Formula  Space group  Method  Result
B4 MgSe  -  Boltzmann equation in r²SCAN+rVV10  mean lattice thermal conductivity in r2SCAN with dispersion forces at 300 K 23.4 W/(m K); lattice thermal conductivity in its worst direction at 300 K by the Boltzmann equation in r2SCAN 22.02 W/(m K); share of the lattice thermal conductivity that is tunnelling between modes at 300 K by the Boltzmann equation in r2SCAN 0.0 %; mean width of the phonons, as a share of their frequency, at 300 K by the Boltzmann equation in r2SCAN 0.7 %; ratio of the best direction's lattice thermal conductivity to the worst's at 300 K by the Boltzmann equation in r2SCAN 1.18
LuZnAsO  #166  r2SCAN  bulk modulus 103 GPa